We ran DFT-LDA on YLiSSe [R3m, rhombohedral] and found that its theoretical smallest direct gap is 2.618 eV. We ran HISS on MgPb₄Se₂Te₃ [R3m, rhombohedral] and found that its theoretical band gap is 1.0 eV.